We ran PET-OMAD-S (machine-learned potential) on Sc₃Pb₂ (R-3m) and found that its shear modulus (VRH average) is 31.81 GPa, its Hill Young's modulus EH is 79.46 GPa, its elastic modulus C11 is 89.74 GPa, its elastic modulus C12 is 29.78 GPa, its elastic modulus C13 is 36.33 GPa and its elastic modulus C33 is 90.53 GPa. We ran PET-OMAD-S (machine-learned potential) on zinc-blende magnesium selenide (at 1 gigapascals) and found that its shear modulus (VRH average) is 11.07 GPa, its Hill Young's modulus EH is 30.90 GPa, its elastic modulus C11 is 57.02 GPa, its elastic modulus C12 is 45.36 GPa, its elastic modulus C44 is 16.99 GPa and its ν (Hill average) is 0.395.